Relaxed structures from a DFT study of interstitial Ag in InAl7N8 (Cm)

They can include metastable forms and reference structures, such as a clean host or a free molecule. Learned potentials proposed many of the starting structures, and made any amorphous part.

A periodic cell (AgAl28In4N32, charge -1), relaxed in DD-RSH-CAM with forces of up to 0.14 eV/Å left:
65
Lattice="-5.0701 6.3149 5.4776 5.0701 6.3149 -5.4776 -5.1002 6.3149 -5.4806" pbc="T T T"
Al -0.053 10.985 -8.22
N -0.72 9.454 -7.391
Al -2.618 9.45 -7.257
Al -2.485 12.628 -7.29
N -0.578 12.612 -7.342
Ag -4.129 15.171 -5.991
N 1.919 6.353 -5.466
In 0.034 9.443 -5.453
N 2.135 9.465 -5.48
N -2.814 12.578 -5.465
Al -0.092 12.555 -5.478
In -5.077 12.817 -5.454
In -5.074 18.796 -5.465
N -2.96 6.269 -5.438
Al 0.01 6.344 -5.428
Al -5.108 9.475 -5.441
N -3.157 9.451 -5.417
Al 2.586 7.895 -4.554
N -0.661 7.77 -4.461
N -5.712 7.945 -4.539
Al -2.533 7.865 -4.531
N -5.718 10.996 -4.537
Al -2.503 11.026 -4.53
N -0.637 11.117 -4.468
Al -2.389 14.173 -4.508
N -5.959 17.25 -4.395
N -6.249 14.088 -4.168
N -3.193 4.685 -2.765
Al -5.057 7.846 -2.809
N -3.189 7.847 -2.752
Al -5.057 11.096 -2.806
N -3.197 11.088 -2.756
Al -0.082 7.862 -2.68
N 1.968 7.9 -2.741
Al -0.038 11.041 -2.732
Al -5.156 14.198 -2.713
N -3.172 14.213 -2.729
N 1.881 4.745 -2.62
Al -0.007 4.757 -2.632
N -5.553 9.467 -2.113
Al -7.389 9.535 -1.976
N -0.807 9.512 -1.977
N -0.78 6.275 -1.937
Al -2.653 9.475 -1.948
N -0.733 12.579 -1.92
Al -2.517 3.15 -1.838
N -0.616 3.154 -1.799
Al -2.637 6.273 -1.831
Al -7.567 12.614 -1.792
N -5.649 12.595 -1.761
Al -2.605 12.624 -1.828
N -3.253 6.221 -0.023
N -2.96 9.443 0.015
In -5.158 9.481 -0.035
N -7.349 9.573 -0.027
Al -1.081 9.296 0.241
Al -2.5 4.746 0.907
Al -7.409 11.095 0.989
Al -2.724 11.135 1.032
N -5.527 7.72 1.065
Al -2.934 7.712 1.103
N -5.51 11.219 1.079
N -3.125 4.752 2.738
Al -5.136 7.85 2.869
N -3.297 7.85 2.96

A periodic cell (AgAl28In4N32, net moment 1 μB), relaxed in DD-RSH-CAM with forces of up to 0.14 eV/Å left:
65
Lattice="-5.0701 6.3149 5.4776 5.0701 6.3149 -5.4776 -5.1002 6.3149 -5.4806" pbc="T T T"
Al -0.095 11.06 -8.16
N -0.711 9.472 -7.383
N -0.58 12.648 -7.262
Al -2.492 12.661 -7.271
Al -2.601 9.473 -7.248
N 1.917 6.381 -5.469
N 2.145 9.473 -5.461
N -2.909 6.299 -5.445
Al 0.024 6.378 -5.439
Al -5.096 9.472 -5.422
N -3.146 9.473 -5.414
In 0.045 9.473 -5.444
N -2.911 12.648 -5.444
Al 0.025 12.568 -5.437
In -5.036 12.738 -5.448
In -5.034 18.833 -5.447
Al -2.512 7.89 -4.528
Al 2.589 7.904 -4.524
N -5.709 7.959 -4.511
N -5.71 10.985 -4.51
Al -2.512 11.056 -4.528
Al -2.256 14.125 -4.513
Ag -4.116 15.788 -4.458
N -0.642 7.798 -4.449
N -0.643 11.148 -4.449
N -5.989 14.241 -4.372
N -5.996 17.337 -4.368
Al -5.072 7.872 -2.776
N -3.192 7.851 -2.752
Al -5.072 11.073 -2.776
N -3.192 11.094 -2.751
N -3.138 4.722 -2.729
Al -0.019 7.899 -2.694
N 1.931 7.9 -2.703
Al -0.019 11.046 -2.693
Al -5.164 14.2 -2.683
N -3.139 14.224 -2.73
Al 0.023 4.776 -2.621
N 1.896 4.767 -2.593
N -5.626 9.473 -2.08
Al -2.667 9.472 -1.984
N -0.698 6.34 -1.911
Al -7.528 9.473 -1.856
N -0.778 9.472 -1.908
N -0.698 12.605 -1.911
Al -2.468 3.158 -1.806
N -0.564 3.157 -1.794
Al -2.578 6.31 -1.815
Al -7.562 12.6 -1.794
N -5.65 12.613 -1.787
Al -2.578 12.635 -1.816
N -3.151 6.25 0.01
N -7.361 9.471 -0.007
In -5.132 9.472 -0.039
N -2.923 9.473 -0.012
Al -1.022 9.477 -0.034
Al -2.482 4.726 0.953
Al -2.741 7.783 1.044
Al -7.327 11.135 0.964
Al -2.746 11.164 1.045
N -5.467 7.713 1.074
N -5.468 11.232 1.073
N -3.138 4.731 2.774
Al -5.046 7.854 2.856
N -3.172 7.863 2.882

A periodic cell (AgAl28In4N32, charge +5), relaxed in DD-RSH-CAM with forces of up to 0.14 eV/Å left:
65
Lattice="-5.0701 6.3149 5.4776 5.0701 6.3149 -5.4776 -5.1002 6.3149 -5.4806" pbc="T T T"
In -0.013 12.599 -10.906
Al -0.992 11.148 -8.123
N -0.787 9.472 -7.425
Al -2.677 15.786 -7.339
Al -2.886 9.471 -7.175
N -0.698 12.697 -7.24
Al -2.613 12.825 -7.193
Al 0.005 6.391 -5.467
N 1.923 6.384 -5.486
In 0.061 9.471 -5.494
N 2.161 9.472 -5.477
Al 0.005 12.552 -5.467
N -2.983 6.26 -5.403
N -3.161 9.471 -5.357
In -5.084 12.658 -5.429
N -2.983 12.683 -5.403
Al -5.08 9.471 -5.316
N -2.752 15.787 -5.32
N -0.68 7.8 -4.501
Al -2.543 7.871 -4.518
Al 2.546 7.92 -4.508
Al -2.543 11.071 -4.518
N -0.68 11.143 -4.501
Al -2.239 14.123 -4.519
N -5.834 14.348 -4.452
N -5.833 17.224 -4.452
N -5.761 7.973 -4.447
N -5.76 10.969 -4.447
Ag -4.258 15.787 -3.61
N -2.814 4.598 -2.754
Al -0.081 7.89 -2.757
Al -0.081 11.053 -2.757
N -2.815 14.345 -2.755
Al 0.064 4.799 -2.67
N 2.066 4.819 -2.656
Al -5.142 7.886 -2.723
N -3.241 7.861 -2.729
N 1.823 7.918 -2.709
Al -5.142 11.056 -2.723
N -3.241 11.082 -2.729
Al -6.062 14.11 -2.645
N -5.847 9.471 -1.968
Al -2.639 9.472 -2.006
N -0.723 6.304 -1.932
N -0.726 9.471 -1.908
N -0.722 12.639 -1.932
N -0.285 3.157 -1.756
Al -2.628 6.326 -1.816
N -5.768 12.56 -1.763
Al -2.627 12.617 -1.817
Al -2.192 3.156 -1.701
Al -7.683 12.434 -1.716
In -5.091 9.471 -0.06
Al -0.957 9.471 -0.108
N -3.147 6.243 -0.008
N -2.898 9.472 -0.046
Al -2.798 7.811 0.907
Al -2.8 11.131 0.907
Al -2.524 4.709 0.97
N -5.441 7.747 1.021
Al -7.308 11.135 0.959
N -5.44 11.196 1.02
N -3.246 4.71 2.769
Al -5.005 7.83 2.808
N -3.004 7.809 2.822

A periodic cell (AgAl28In4N32, charge +5), relaxed in DD-RSH-CAM with forces of up to 0.13 eV/Å left:
65
Lattice="-5.0701 6.3149 5.4776 5.0701 6.3149 -5.4776 -5.1002 6.3149 -5.4806" pbc="T T T"
In -0.009 12.593 -10.896
Al -1.015 11.121 -8.103
N -0.891 9.471 -7.359
Al -2.607 15.786 -7.388
Al -2.875 9.471 -7.151
N -0.703 12.689 -7.245
Al -2.622 12.829 -7.204
Al -0.001 6.393 -5.47
N 1.919 6.373 -5.486
In 0.033 9.472 -5.486
N 2.136 9.472 -5.476
Al -0.001 12.55 -5.47
N -2.989 6.263 -5.409
In -5.08 12.665 -5.418
N -2.989 12.68 -5.408
N -2.649 15.786 -5.435
Al -5.091 9.471 -5.314
N -3.187 9.471 -5.338
N -0.68 7.794 -4.49
Al -2.544 7.871 -4.512
Al 2.536 7.912 -4.516
N -5.771 7.967 -4.456
N -5.771 10.975 -4.456
Al -2.544 11.072 -4.512
N -0.68 11.149 -4.49
Al -2.251 14.12 -4.546
N -5.87 14.346 -4.446
N -5.87 17.227 -4.446
Ag -4.272 15.786 -3.616
Al -0.064 7.9 -2.751
Al -0.064 11.043 -2.751
N -2.757 4.663 -2.724
Al 0.066 4.808 -2.66
N 2.047 4.82 -2.653
Al -5.128 7.872 -2.735
N -3.233 7.854 -2.73
N 1.837 7.925 -2.725
Al -5.128 11.07 -2.735
N -3.232 11.089 -2.73
N -2.757 14.28 -2.724
Al -6.085 14.137 -2.625
N -5.786 9.472 -2.004
Al -2.648 9.471 -2.017
N -0.68 6.328 -1.916
N -0.731 9.472 -1.905
N -0.68 12.615 -1.916
N -0.316 3.157 -1.763
Al -2.572 6.356 -1.802
N -5.773 12.568 -1.767
Al -2.572 12.587 -1.802
Al -2.216 3.157 -1.682
Al -7.692 12.429 -1.726
In -5.094 9.471 -0.08
Al -0.981 9.472 -0.11
N -3.151 6.255 -0.008
N -2.913 9.472 -0.048
Al -2.821 7.82 0.916
Al -7.321 11.137 0.932
Al -2.821 11.123 0.917
Al -2.534 4.716 0.962
N -5.456 7.753 1.028
N -5.456 11.19 1.028
N -3.233 4.703 2.752
Al -5.004 7.82 2.818
N -3.023 7.808 2.825

A periodic cell (AgAl28In4N32, charge -1, net moment 2 μB), relaxed in DD-RSH-CAM:
65
Lattice="-5.0701 6.3149 5.4776 5.0701 6.3149 -5.4776 -5.1002 6.3149 -5.4806" pbc="T T T"
N -1.085 11.135 -9.623
Al -0.049 11.044 -8.124
N -0.712 9.446 -7.391
Al -2.489 12.623 -7.281
N -0.575 12.654 -7.268
Al -2.627 9.446 -7.239
Ag -4.406 15.765 -6.045
Al -0.033 6.309 -5.469
N 1.871 6.359 -5.504
N 2.147 9.445 -5.485
Al -0.032 12.582 -5.471
In -5.047 12.874 -5.49
In -5.046 18.647 -5.492
Al -5.093 9.446 -5.447
N -3.143 9.446 -5.413
In 0.039 9.446 -5.427
N -2.903 12.621 -5.448
N -5.673 7.891 -4.574
Al 2.623 7.856 -4.587
N -5.672 11 -4.572
N -0.65 7.734 -4.521
Al -2.517 7.857 -4.53
Al -2.518 11.035 -4.529
N -0.65 11.158 -4.522
Al -2.393 14.168 -4.527
N -6.157 14.067 -4.144
N -3.181 4.688 -2.752
Al -5.045 7.836 -2.826
Al -0.007 7.831 -2.782
N 1.979 7.845 -2.78
Al -5.045 11.054 -2.824
Al -0.007 11.061 -2.783
N -3.182 14.203 -2.752
N -3.175 7.848 -2.739
N -3.175 11.043 -2.738
Al -0.049 4.734 -2.614
Al -5.119 14.162 -2.645
N 1.809 4.739 -2.549
N -0.724 9.446 -2.251
N -5.593 9.445 -2.124
Al -7.435 9.446 -1.985
N -0.742 12.582 -1.95
N -0.742 6.31 -1.949
Al -2.528 9.445 -1.922
Al -2.519 3.131 -1.84
N -0.624 3.131 -1.8
Al -2.602 6.287 -1.844
Al -7.558 12.584 -1.803
N -5.643 12.551 -1.79
Al -2.601 12.603 -1.844
In -5.158 9.446 -0.07
N -3.199 6.216 -0.027
N -7.441 9.445 -0.039
N -7.972 12.587 0.03
N -2.913 9.445 0.069
Al -1.139 9.443 0.705
Al -2.446 4.72 0.89
Al -7.464 11.039 0.95
N -5.52 7.725 1.062
Al -2.882 7.681 1.085
N -5.523 11.167 1.063
Al -2.878 11.209 1.085
N -3.09 4.733 2.697
Al -5.12 7.843 2.864
N -3.262 7.839 2.93

A periodic cell (AgAl28In4N32, charge -1), relaxed in DD-RSH-CAM with forces of up to 0.10 eV/Å left:
65
Lattice="-5.0701 6.3149 5.4776 5.0701 6.3149 -5.4776 -5.1002 6.3149 -5.4806" pbc="T T T"
N -1.09 11.191 -9.611
Al -0.043 11.049 -8.125
N -0.715 9.445 -7.403
Al -2.495 12.627 -7.287
N -0.578 12.67 -7.259
Al -2.628 9.446 -7.24
Ag -4.355 15.762 -6.013
N 1.879 6.361 -5.506
N 2.116 9.446 -5.479
Al -0.016 12.599 -5.478
N -2.965 12.668 -5.453
In -5.09 12.823 -5.457
In -5.09 18.698 -5.458
Al -5.095 9.446 -5.444
N -3.148 9.446 -5.415
In 0.004 9.446 -5.421
N -0.677 7.705 -4.56
N -5.695 7.916 -4.561
Al 2.602 7.864 -4.576
N -5.694 10.976 -4.561
N -0.677 11.186 -4.56
Al -2.539 7.838 -4.538
Al -2.539 11.053 -4.538
Al -2.378 14.194 -4.523
N -6.16 14.016 -4.133
Al -5.041 7.843 -2.82
Al -0.021 7.839 -2.828
N 1.961 7.846 -2.772
Al -5.041 11.049 -2.82
Al -0.021 11.053 -2.828
N -3.167 4.692 -2.743
N -3.172 7.839 -2.744
N -3.172 11.052 -2.744
N -3.167 14.199 -2.743
Al -0.045 4.738 -2.606
Al -5.113 14.157 -2.648
N 1.81 4.735 -2.543
N -0.723 9.446 -2.349
N -5.573 9.446 -2.136
Al -7.417 9.445 -1.989
N -0.717 6.336 -1.932
Al -2.499 9.445 -1.934
N -0.718 12.555 -1.932
Al -2.525 3.131 -1.83
N -0.631 3.131 -1.788
Al -2.59 6.293 -1.842
N -5.649 12.536 -1.781
Al -7.566 12.579 -1.81
Al -2.59 12.598 -1.842
N -7.36 9.445 -0.07
In -5.126 9.446 -0.072
N -3.192 6.215 -0.029
N -8.035 12.538 0.025
Al -5.087 12.607 0
N -2.89 9.446 0.077
Al -1.072 9.446 0.738
Al -2.468 4.712 0.901
Al -7.448 11.012 0.955
N -5.517 7.716 1.078
Al -2.864 7.687 1.087
N -5.518 11.175 1.078
Al -2.863 11.204 1.087
N -3.109 4.73 2.706
Al -5.115 7.839 2.872
N -3.259 7.842 2.935

A periodic cell (AgAl28In4N32, charge +4, net moment 1 μB), relaxed in HSE06:
65
Lattice="-5.0701 6.3149 5.4776 5.0701 6.3149 -5.4776 -5.1002 6.3149 -5.4806" pbc="T T T"
In -0.009 12.585 -10.901
Al -0.994 11.107 -8.08
Al -2.606 15.787 -7.388
N -0.969 9.471 -7.298
N -0.699 12.694 -7.239
Al -2.617 12.827 -7.204
Al -2.893 9.47 -7.136
Al 0.005 6.391 -5.47
N 1.926 6.38 -5.495
In 0.053 9.473 -5.492
N 2.156 9.471 -5.486
Al 0.005 12.553 -5.468
N -2.618 15.787 -5.468
N -2.983 6.261 -5.406
In -5.082 12.672 -5.424
N -2.986 12.682 -5.406
Al -5.101 9.471 -5.312
N -3.206 9.471 -5.312
N -0.677 7.799 -4.49
Al -2.545 7.873 -4.512
Al 2.539 7.911 -4.521
N -5.769 7.958 -4.455
N -5.769 10.984 -4.455
Al -2.546 11.071 -4.512
N -0.678 11.145 -4.489
Al -2.252 14.143 -4.53
N -5.828 14.353 -4.423
N -5.814 17.213 -4.421
Ag -4.275 15.787 -3.579
N -2.86 4.588 -2.772
N -2.871 14.361 -2.775
Al 0.063 4.802 -2.662
N 2.044 4.831 -2.657
N -3.225 7.845 -2.724
Al -5.12 7.867 -2.735
Al -0.07 7.892 -2.746
N 1.836 7.924 -2.73
Al -5.12 11.075 -2.735
N -3.225 11.1 -2.724
Al -0.071 11.052 -2.745
Al -6.061 14.15 -2.602
N -5.775 9.471 -2.013
Al -2.64 9.473 -2.007
N -0.704 6.318 -1.92
N -0.718 9.471 -1.897
N -0.706 12.626 -1.919
N -0.294 3.157 -1.754
Al -2.611 6.285 -1.838
N -5.77 12.563 -1.762
Al -2.614 12.662 -1.84
Al -2.211 3.156 -1.73
Al -7.688 12.432 -1.727
In -5.09 9.468 -0.078
Al -0.949 9.472 -0.093
N -3.145 6.248 -0.017
N -2.892 9.472 -0.043
Al -2.785 7.809 0.919
Al -7.316 11.115 0.948
Al -2.801 11.132 0.918
Al -2.531 4.716 0.956
N -5.445 7.751 1.02
N -5.436 11.19 1.018
N -3.236 4.705 2.748
Al -5.007 7.826 2.813
N -3.03 7.796 2.821

A periodic cell (AgAl28In4N32, charge -1), relaxed in HSE06:
65
Lattice="-5.0701 6.3149 5.4776 5.0701 6.3149 -5.4776 -5.1002 6.3149 -5.4806" pbc="T T T"
N -1.097 11.199 -9.605
Al -0.037 11.049 -8.126
N -0.715 9.446 -7.403
Al 2.54 9.446 -7.309
Al -2.498 12.63 -7.287
N -0.582 12.665 -7.264
Al -2.628 9.445 -7.235
Ag -4.354 15.762 -6.009
N 1.872 6.353 -5.508
N 2.115 9.446 -5.477
Al -0.022 12.608 -5.482
N -2.97 12.666 -5.451
In -5.091 12.836 -5.451
Al -5.099 9.446 -5.447
N -3.154 9.446 -5.411
In 0.005 9.446 -5.429
In -5.091 18.685 -5.45
N -0.675 7.707 -4.566
N -5.689 7.909 -4.565
Al 2.605 7.856 -4.586
N -5.689 10.982 -4.565
N -0.675 11.185 -4.566
Al -2.538 7.841 -4.537
Al -2.538 11.05 -4.537
Al -2.382 14.195 -4.524
N -6.167 14.008 -4.128
Al -5.04 7.834 -2.821
Al -0.013 7.834 -2.832
N 1.965 7.846 -2.781
Al -5.04 11.056 -2.821
Al -0.013 11.058 -2.832
N -3.166 4.693 -2.747
N -3.169 7.844 -2.742
N -3.169 11.048 -2.742
N -3.166 14.198 -2.747
Al -0.05 4.74 -2.6
Al -5.107 14.158 -2.649
N 1.808 4.734 -2.535
N -0.708 9.446 -2.343
N -5.569 9.445 -2.141
Al -7.418 9.446 -1.995
N -0.719 6.34 -1.923
Al -2.488 9.446 -1.929
N -0.718 12.551 -1.923
N -0.635 3.131 -1.789
Al -2.593 6.293 -1.841
N -5.651 12.541 -1.786
Al -7.567 12.576 -1.81
Al -2.592 12.599 -1.841
N -7.357 9.445 -0.077
In -5.116 9.446 -0.075
N -3.197 6.223 -0.03
N -8.04 12.54 0.027
Al -5.092 12.598 -0.004
N -2.88 9.446 0.076
Al -1.062 9.446 0.751
Al -2.465 4.721 0.892
Al -7.452 11.011 0.953
N -5.521 7.724 1.081
Al -2.874 7.691 1.091
N -5.521 11.167 1.081
Al -2.874 11.2 1.091
N -3.105 4.731 2.697
Al -5.12 7.837 2.878
N -3.262 7.842 2.943
